Computed values

r²SCAN predicts that the Pb4SnSe4Te (11-20) surface in R-3m (4.3 Å thick film) has a ⟨dNN⟩ of 2.827 Å, a vertical distance between the film's topmost and bottommost nuclei of 2.289 Å and a shortest interatomic contact of 2.737 Å.
r²SCAN gives the Ta4CN (010) surface in C2/m (6.2 Å thick film) a ⟨dNN⟩ of 2.109 Å, a vertical distance between the film's topmost and bottommost nuclei of 4.660 Å and a shortest interatomic contact of 2.062 Å.
r²SCAN gives the AuAg5 (10-10) surface in P-62m (8.6 Å thick film) a ⟨dNN⟩ of 2.807 Å, a vertical distance between the film's topmost and bottommost nuclei of 7.055 Å and a shortest interatomic contact of 2.791 Å.
r²SCAN gives the Ni2Zr3Ge4 (010) surface in C2/m (6.0 Å thick film) a ⟨dNN⟩ of 2.474 Å, a vertical distance between the film's topmost and bottommost nuclei of 4.335 Å and a shortest interatomic contact of 2.244 Å.
r²SCAN predicts that the (010) surface of Zr2Co2Al in Immm (10.4 Å film) has a ⟨dNN⟩ of 2.422 Å, a vertical distance between the film's topmost and bottommost nuclei of 9.522 Å and a shortest interatomic contact of 2.178 Å.
r²SCAN predicts that the Sc2Rh4Pt2B (101) surface in I4/mmm (13.8 Å thick film) has a ⟨dNN⟩ of 2.223 Å, a vertical distance between the film's topmost and bottommost nuclei of 11.55 Å and a shortest interatomic contact of 2.035 Å.
GGA-PBEsol predicts that the (10-10) surface of Hf2Mn3Ge in P63/mmc (4.3 Å film) has a ⟨dNN⟩ of 2.401 Å, a vertical distance between the film's topmost and bottommost nuclei of 3.298 Å and a shortest interatomic contact of 2.058 Å.
HSE gives the Sr2ZnNAs (100) surface in P21/m (19.5 Å thick film) a ⟨dNN⟩ of 2.299 Å, a vertical distance between the film's topmost and bottommost nuclei of 17.38 Å and a shortest interatomic contact of 1.913 Å.
r²SCAN gives the (110) surface of Rb2LaOsO6 in Fm-3m (12.1 Å film) a ⟨dNN⟩ of 2.120 Å, a vertical distance between the film's topmost and bottommost nuclei of 11.44 Å and a shortest interatomic contact of 1.764 Å.
r²SCAN predicts that the MgSc2Pd4Sn (11-20) surface in R-3m (11.4 Å thick film) has a ⟨dNN⟩ of 2.729 Å, a vertical distance between the film's topmost and bottommost nuclei of 9.420 Å and a shortest interatomic contact of 2.658 Å.
r²SCAN predicts that the (10-10) surface of Bi2AsSe in R-3m (10.6 Å film) has a ⟨dNN⟩ of 2.802 Å, a vertical distance between the film's topmost and bottommost nuclei of 10.65 Å and a shortest interatomic contact of 2.695 Å.
GGA-PBEsol gives a slab model of the (010) surface of Nb3Ru (~9 Å slab cut parallel to {110} of the cubic parent structure, with Ta occupying the outermost Nb sites) a ⟨dNN⟩ of 2.675 Å, a geometric thickness (center to center of the outermost atoms) of 6.767 Å and a substituent–host nearest-neighbor distance in the film of 2.634 Å.
GGA-PBEsol gives the In3BiSe (001) surface in P21/m (9.6 Å thick film) a ⟨dNN⟩ of 2.910 Å, a vertical distance between the film's topmost and bottommost nuclei of 7.528 Å and a shortest interatomic contact of 2.814 Å.
r²SCAN gives the (100) surface of Pd2Au3Sn2 in C2/m (13.8 Å film) a ⟨dNN⟩ of 2.721 Å, a vertical distance between the film's topmost and bottommost nuclei of 12.46 Å and a shortest interatomic contact of 2.649 Å.
GGA-PBEsol gives the (100) surface of Pt3Ni in I4/mmm (3.8 Å film) a ⟨dNN⟩ of 2.561 Å, a vertical distance between the film's topmost and bottommost nuclei of 1.828 Å and a shortest interatomic contact of 2.553 Å.
r²SCAN gives the LaY4Al2 (11-20) surface in R-3m (8.0 Å thick film) a ⟨dNN⟩ of 3.096 Å, a vertical distance between the film's topmost and bottommost nuclei of 5.723 Å and a shortest interatomic contact of 3.024 Å.
HSE gives the ordered AlAs0.5Sb0.5 (11-20) surface in P3m1 (4.2 Å thick film) a ⟨dNN⟩ of 2.479 Å, a vertical distance between the film's topmost and bottommost nuclei of 2.868 Å and a shortest interatomic contact of 2.394 Å.
r²SCAN gives the Sc2Ag3Ga2 (110) surface in Cmmm (12.0 Å thick film) a ⟨dNN⟩ of 2.713 Å, a vertical distance between the film's topmost and bottommost nuclei of 10.78 Å and a shortest interatomic contact of 2.500 Å.
r²SCAN predicts that the CaTaGe (101) surface in P4/nmm (3.6 Å thick film) has a ⟨dNN⟩ of 2.766 Å, a vertical distance between the film's topmost and bottommost nuclei of 2.678 Å and a shortest interatomic contact of 2.696 Å.
GGA-PBEsol gives the (100) surface of GaMoO4F in P4/nmm (13.6 Å film) a ⟨dNN⟩ of 1.807 Å, a vertical distance between the film's topmost and bottommost nuclei of 13.07 Å and a shortest interatomic contact of 1.684 Å.
r²SCAN+D3(BJ) gives a two-dimensional structure of Hf3PtS8 in P2/m (thickness 1 layer) a ⟨dNN⟩ of 2.489 Å, a geometric thickness (center to center of the outermost atoms) of 3.036 Å, a cell length a of 3.615 Å and a b-axis length of 12.20 Å.
r²SCAN predicts that the ScZr2Zn5 (100) surface in I4/mmm (8.9 Å thick film) has a ⟨dNN⟩ of 2.708 Å, a vertical distance between the film's topmost and bottommost nuclei of 7.078 Å and a shortest interatomic contact of 2.643 Å.
GGA-PBEsol predicts that a slab model of the (001) surface of AuBiTe (thickness ≈ 10 Å, indices referred to the ordered cell, Sb substituted for the outermost Bi) has a ⟨dNN⟩ of 2.778 Å, a geometric thickness (center to center of the outermost atoms) of 8.594 Å and a substituent–host nearest-neighbor distance in the film of 2.709 Å.
r²SCAN predicts that the Zr2CoNi (100) surface in P21/m (9.8 Å thick film) has a ⟨dNN⟩ of 2.616 Å, a vertical distance between the film's topmost and bottommost nuclei of 7.572 Å and a shortest interatomic contact of 2.589 Å.